Computed values

We ran HSE06+D3(BJ) on the trigonal Al3PAsSb (11-20) surface (space group P3m1) (4.1 Å film) and found that its ionization energy is 6.03 eV.

When the tetragonal PbWS4 (001) surface (space group I4_1/a) (11.6 Å film) is calculated with r²SCAN (remark: doubtful: it includes the strain energy of another functional's geometry), the surface energy is 0.10 J/m2.

We ran PBEsol+D3(BJ) on the rhombohedral ordered Mg0.5Hg0.5S (11-20) surface (space group R3m) (4.1 Å film) and found that its calculated band gap is 2.58 eV.

When the fcc indium metal (001) surface (12.0 Å film) is calculated with PET-MAD-S 1.6 (machine-learned potential), the surface energy is 0.39 J/m2. Experiment gives In (phase not stated) a mean surface energy of 0.674 J/m² (high temperature, printed temperature unit doubtful).

When a neutral missing Li atom in rhombohedral LiCu3O2 (space group R-3m) (24-atom cell, from the pure elements) is calculated with vdW-DF-cx, the defect formation energy is 2.81 eV.

We ran GGA-PBEsol on orthorhombic HfTiN (space group Pmn2_1) and found that its density of states within about 0.4 eV of the Fermi level is 0.500 states/eV per atom.

When orthorhombic TiSn2O6 (space group C222) is calculated with GGA-PBEsol (remark: doubtful: the cell and its end members may not have kept one structure), the energy of mixing from TiO2 and SnO2 in the P6222 structure is -16.06 meV/atom.

When monoclinic Li4SiGeO6 (space group Cm) is calculated with optB86b-vdW (remark: doubtful: it includes the strain energy of another functional's geometry), the energy of formation is -2.39 eV/atom.

We ran GGA-PBE on monoclinic Mn2VPO7 (space group Cm) and found that its mean distance from V to its 4 nearest neighbours is 1.766 Å and its mean distance from P to its 4 nearest neighbours is 1.558 Å.

We ran GGA-PBE on rhombohedral CdGePAs (space group R3m) and found that its density of states within about 0.2 eV of the Fermi level is 0.350 states/eV per atom.

When the (110) surface of CoNiCu2 (space group Pmmm) (8.1 Å film) is calculated with LDA, the density of states within about 0.2 eV of the Fermi level is 1.204 states/eV per atom, the spin polarisation near the Fermi level is -61.88 % and the largest spin moment on one atom is 1.643 μB.

When a Pb-for-Sc substitution (site 1 of 2) in monoclinic ordered Sc0.6In0.4N (space group C2/m) (1 in 9) is calculated with GGA-PBE, the largest spin moment on one atom is 0.252 μB.

When a (110)-oriented film of aluminium arsenide (about 10 Å thick, with P for the outermost As) is calculated with GGA-PBE, the mean distance to the nearest neighbour is 2.412 Å, the height between the outermost atoms is 8.223 Å and the distance from a replaced site to the nearest atom of the rest of the film is 2.370 Å.

We ran GGA-PBE on a Sb-for-Se substitution in pyrite-type rhodium diselenide (12.5% Sb) and found that its lattice constant a is 6.140 Å, its mean distance from the doped site to its 4 nearest neighbours is 2.597 Å and its change in volume per atom is 2.139 %.

We ran SCAN on the zinc-blende cadmium(II) sulfide (110) surface (12.4 Å film) and found that its electron affinity is 4.42 eV. In the lab, CdS (P63mc) shows an electron affinity of 4.5 eV (n-type).

We ran GGA-PBEsol on the (10-10) surface of wurtzite CdTe (space group P63mc) (15.9 Å film) and found that its ionization energy is 5.25 eV. Experiment gives CdTe (F-43m) an ionisation energy of 5.8 eV.

When the monoclinic ordered Sn0.5Ge0.25Si0.25 (001) surface (space group C2/m) (22.5 Å film, hydrogen-capped) is calculated with GGA-PBE, the distance between the film's outermost nuclei other than H is 20.54 Å and the shortest distance between two atoms other than H is 2.454 Å.

When PtNiSi2 (space group Pm) is calculated with RPBE, the density of states within about 0.4 eV of the Fermi level is 0.323 states/eV per atom.

We ran r²SCAN on the tetragonal ordered CsBr0.5I0.5 (110) surface (space group P4/mmm) (15.5 Å film) and found that its electron affinity is 0.97 eV.

When a neutral missing Te atom (site 2 of 2) in monoclinic ordered MgSe0.4Te0.6 (space group C2/m) (40-atom cell) is calculated with PBE0, the calculated gap between filled and empty levels is 0.979 eV and the largest spin moment on one atom is 0.000 μB.

When orthorhombic Ca2InN (space group Cmcm) is calculated with WC, the energy of formation is -0.96 eV/atom.

We ran RPBE on the (110) surface of zinc-blende CdSe (space group F-43m) (12.9 Å film) (remark: doubtful: it includes the strain energy of another functional's geometry) and found that its surface energy is 0.19 J/m2.

When Pt2SSe3 (space group P3m1) is calculated with r2SCAN+rVV10, the density of states within about 0.4 eV of the Fermi level is 0.188 states/eV per atom.

We ran GGA-PBEsol on the indium(III) nitride (11-20) surface (3.6 Å film) and found that its calculated band gap is 1.08 eV. As measured, bulk InN (P63mc) has a band gap of 0.7 eV (approximate).

We ran optB88-vdW on orthorhombic ordered Hf0.75Zr0.25O2 (space group Amm2) and found that its calculated widest gap near the Fermi level is 4.426 eV and its calculated gap between filled and empty levels is 4.426 eV.

When an ultrathin sheet of Hg6Si2O7 is calculated with PBE+D3(BJ), the ionization energy is 5.52 eV.

When a Zr-for-La substitution (6-fold site) in rhombohedral La4Ti3O12 (space group R-3) (1 in 8) is calculated with GGA-PBE (remark: doubtful), the net spin moment of the cell is 1 μB and the largest spin moment on one atom is 0.250 μB.

When a neutral missing Se atom in a sheet of GeSSe (36-atom cell) is calculated with r²SCAN (remark: doubtful), the work function is 5.07 eV.

We ran optB86b-vdW on the (100) surface of ZrTiSi2 (space group P21/m) (15.4 Å film) (remark: doubtful: it includes the strain energy of another functional's geometry) and found that its surface energy is 2.06 J/m2.

When the orthorhombic ordered In0.8Ga0.2As (100) surface (space group Imm2) (8.6 Å film) is calculated with HSE06+D3(BJ)-ATM, the electron affinity is 3.90 eV.

When a neutral missing N atom (site 2 of 4) in α-germanium(IV) nitride (28-atom cell) is calculated with GGA-PBE, the mean outward shift of the defect site's first shell of neighbours is -0.083 Å and the largest shift of a host atom is 0.088 Å.

When a Cu-for-Hg substitution (site 2 of 2) in hexagonal Li3Mg3Hg2 (space group P-6m2) (1 in 6) is calculated with GGA-PBEsol (remark: doubtful), the density of states within about 0.4 eV of the Fermi level is 0.342 states/eV per atom.